Simulation summary

## tetragonal Ru-Rh-Al compound RuRh2Al3 (P4/mmm), neutral Rh on the Ru site, 24-atom supercell, referenced to the pure elements
OFR2 results
remark: doubtful: it includes the strain energy of another functional's geometry
defect formation energy: -0.98 eV